GFN1-xTB (tight binding) run on Al₄InNAs₄ (space group R3m, #160) finished: average volume per atom = 21 Å³ per atom